{"compound": "Ba2MnNbO6", "space_group": "I4/mmm, No. 139", "method": "PBE+U", "a-axis lattice constant [Å]": 5.667, "cell parameter along the c axis [Å]": 8.648}